Simulation summary

La2ZnPtO6 (space group #148) by MACE-MPA-0 (machine-learned potential) → lowest zone-center optical phonon frequency (negative if imaginary) 24.73 cm⁻¹
CdSrPBr (space group #160) by PET-OMat-S (machine-learned potential) → lowest zone-center optical phonon frequency (negative if imaginary) 73.67 cm⁻¹
HgSnBi (space group I4mm) by MACE-MPA-0 (machine-learned potential) → lowest zone-center optical phonon frequency (negative if imaginary) 33.26 cm⁻¹
MoMnIr2 (space group #123) by MACE-MPA-0 (machine-learned potential) → lowest zone-center optical phonon frequency (negative if imaginary) 83.51 cm⁻¹
SbCl5 (space group P21/c), at 1 GPa by r²SCAN+D3(BJ) → lowest zone-center optical phonon frequency (negative if imaginary) 27.30 cm⁻¹
Zr3PtPdNiSi3 (space group #189) by MACE-MPA-0 (machine-learned potential) → lowest zone-center optical phonon frequency (negative if imaginary) 12.69 cm⁻¹
GeSi6C6Sn (space group #160) by SevenNet-0 (machine-learned potential) → lowest zone-center optical phonon frequency (negative if imaginary) 50.03 cm⁻¹
Ca2Ag (space group I4/mmm) by PET-OMAD-S (machine-learned potential) → lowest zone-center optical phonon frequency (negative if imaginary) 108.9 cm⁻¹
Ir2Si (space group Fm-3m) by PBEsol → lowest zone-center optical phonon frequency (negative if imaginary) 160.0 cm⁻¹
ScHfP2 (space group #166) by r²SCAN → lowest zone-center optical phonon frequency (negative if imaginary) 153.8 cm⁻¹
AlGaN2 (space group #166) by r²SCAN → lowest zone-center optical phonon frequency (negative if imaginary) 191.4 cm⁻¹
Ti2Zr2CN3 (space group #166) by PET-MAD-S 1.6 (machine-learned potential) → lowest zone-center optical phonon frequency (negative if imaginary) 135.3 cm⁻¹
Ag2MnF6 (space group C2/m) by PBEsol → lowest zone-center optical phonon frequency (negative if imaginary) 16.95 cm⁻¹
Ti2CoSi2 (space group #127) by HSE06 → lowest zone-center optical phonon frequency (negative if imaginary) 159.3 cm⁻¹
TlIrS2 (space group P63/mmc) by HSE06 → lowest zone-center optical phonon frequency (negative if imaginary) 24.25 cm⁻¹
H3Se2 (space group #1) by PET-OMAD-S+D3(BJ) (machine-learned potential) → lowest zone-center optical phonon frequency (negative if imaginary) 59.13 cm⁻¹
Ta3Ir3Ge2Si (space group P-62m) by PET-OMat-S (machine-learned potential) → lowest zone-center optical phonon frequency (negative if imaginary) 21.30 cm⁻¹
Cs3RhClF5 (space group Cm) by PET-MAD-S 1.6 (machine-learned potential) → lowest zone-center optical phonon frequency (negative if imaginary) 44.21 cm⁻¹
Al2GaSe3 (space group C2/m) by PET-OMAD-S+D3(BJ) (machine-learned potential) → lowest zone-center optical phonon frequency (negative if imaginary) 52.93 cm⁻¹
InGa3P3Sb (space group #156) by BEEF-vdW → lowest zone-center optical phonon frequency (negative if imaginary) 50.08 cm⁻¹
Fe2Sb3 (space group #167) by PBEsol → lowest zone-center optical phonon frequency (negative if imaginary) 79.23 cm⁻¹
InGa3Sb2As2 (space group #156) by PET-OMAD-S (machine-learned potential) → lowest zone-center optical phonon frequency (negative if imaginary) 30.51 cm⁻¹
C9H5N (space group P-1) by rVV10 → lowest zone-center optical phonon frequency (negative if imaginary) 26.75 cm⁻¹
Fe3Al2 (space group Fdd2) by MEAM (force field) → lowest zone-center optical phonon frequency (negative if imaginary) -142.7 cm⁻¹
CdMnSi (space group #129) by HSE06 (remark: not the ground state) → lowest zone-center optical phonon frequency (negative if imaginary) 60.75 cm⁻¹
Mg2Zn5S7 (space group #160) by PBEsol → lowest zone-center optical phonon frequency (negative if imaginary) 32.67 cm⁻¹
Zr4RhCu (space group #65) by PET-MAD-S 1.6 (machine-learned potential) → lowest zone-center optical phonon frequency (negative if imaginary) 54.32 cm⁻¹
C7H3F2N (space group #11) by r²SCAN+D3(BJ) → lowest zone-center optical phonon frequency (negative if imaginary) 44.37 cm⁻¹
TaCoNiAl (space group #216) by HSE12s → lowest zone-center optical phonon frequency (negative if imaginary) 69.16 cm⁻¹
Rh2CoPb (space group #139) by PBEsol → lowest zone-center optical phonon frequency (negative if imaginary) 129.9 cm⁻¹
AgMnPO5 (space group #2) by MACE-MPA-0 (machine-learned potential) → lowest zone-center optical phonon frequency (negative if imaginary) -41.32 cm⁻¹
Sn4TiS4Se6 (space group #156) by PET-OMat-S+D3(BJ) (machine-learned potential) → lowest zone-center optical phonon frequency (negative if imaginary) 13.18 cm⁻¹